DFT results

a free-standing (111) film of 5 cation layers cut from polar orthorhombic (Pca21) ZrO2 (polar axis c, with 1 HCl taken up on each face per 46 Å² cell) was studied in r2SCAN+rVV10 (remark: not checked against measurements; it may have no barrier to the lower form; sensitive to the arrangement of H; only metastable), where its electron potential energy in vacuum outside the positive polar surface minus that outside the negative one equals -2.51 eV and its ionisation potential shift relative to the clean slab (measured from the bulk valence band maximum, averaged over the two faces) equals 0.25 eV.
an isolated slab with 7 metal-atom layers built from bulk ferroelectric Pca21 HfO<sub>2</sub> in the (011) orientation (polar axis c, bare) was studied in r2SCAN+rVV10 (remark: not checked against measurements; it may have no barrier to the lower form; only metastable), where its electron potential energy in vacuum outside the positive polar surface minus that outside the negative one equals -2.06 eV.
an isolated slab with 6 metal-atom layers built from bulk ferroelectric Pca21 Hf<sub>0.5</sub>Zr<sub>0.5</sub>O<sub>2</sub> in the (001) orientation (polar axis c, Hf and Zr in alternate planes, with 2 HCl taken up on each face per 26 Å² cell, faces named by its polarization as cut) was studied in r2SCAN+rVV10 (remark: not checked against measurements; the film left that phase as it relaxed, and what it became depends on the search; sensitive to the arrangement of H), where its electron potential energy in vacuum outside the positive polar surface minus that outside the negative one equals 0.00 eV.